[DFT (r2SCAN)] aluminum nitride (P6₃mc, no. 186), ordered alloy with Sc on 1 of 6 Al sites, wurtzite structure, neutral Al5ScN6 cell of symmetry P31m, in tension along [0001], other stresses relaxed: E_strain at tensile strain ε = 1% = 0.8 meV per atom, E_strain at tensile strain ε = 2.5% = 5.5 meV per atom, E_strain at tensile strain ε = 5% = 22.4 meV per atom, E_strain at tensile strain ε = 7.5% = 51.1 meV per atom, E_strain at tensile strain ε = 10% = 91.0 meV per atom, E_strain at tensile strain ε = 12.5% = 140.6 meV per atom
[DFT (r2SCAN)] silicon (Fd-3m, no. 227), ordered alloy with Se on 1 of 16 Si sites, neutral Si15Se cell of symmetry F-43m, in tension along [111], other stresses relaxed: E_strain at tensile strain ε = 1% = 0.7 meV per atom, E_strain at tensile strain ε = 2.5% = 4.6 meV per atom, E_strain at tensile strain ε = 3.1% = 7.2 meV per atom, E_strain at tensile strain ε = 3.8% = 10.5 meV per atom, E_strain at tensile strain ε = 4.1% = 12.3 meV per atom
[DFT (r2SCAN)] cobalt disilicide (Fm-3m, no. 225), fluorite-type structure, in biaxial tension in (100), equal strains in the plane, free along its normal (remark: past the first instability in r2SCAN): elastic strain energy per atom under a biaxial strain of 14% = 334.4 meV per atom, elastic strain energy per atom under a biaxial strain of 16% = 425.7 meV per atom, elastic strain energy per atom under a biaxial strain of 18% = 523.4 meV per atom, elastic strain energy per atom under a biaxial strain of 20% = 626.3 meV per atom, elastic strain energy per atom under a biaxial strain of 22% = 733.0 meV per atom, elastic strain energy per atom under a biaxial strain of 24% = 842.6 meV per atom
[DFT (r2SCAN)] gallium arsenide (F-43m, no. 216), in tension along [110], other stresses relaxed: E_strain at tensile strain ε = 1% = 0.9 meV per atom, E_strain at tensile strain ε = 2.5% = 5.1 meV per atom, E_strain at tensile strain ε = 5% = 19.5 meV per atom, E_strain at tensile strain ε = 7.5% = 41.7 meV per atom, E_strain at tensile strain ε = 10% = 70.1 meV per atom, E_strain at tensile strain ε = 12.5% = 103.5 meV per atom